First-principles data

We ran r2SCAN on the (100) surface plane of RhPt2B (Pmmn, No. 59) (8.3 Å film) (remark: doubtful: the cells may differ in a second way, such as a distortion that only some of them made, so their differences needn't come from the stated change) and found that its surface energy σ is 2.0 J m-2.

We ran r2SCAN on BaSrNiMoO6 (F-43m) and found that its maximum atom-resolved spin moment is 1.672 μB.

We ran r2SCAN on BeCd3S4 (P-43m) and found that its length of lattice vector a is 5.615 Å.

We ran HSE06 on Sn_{Al} in Mg6ZnAl (P-6m2, No. 187) (1 in 6) (remark: doubtful: it includes the strain energy of another functional's geometry) and found that its substitution energy E_sub is -0.4 eV.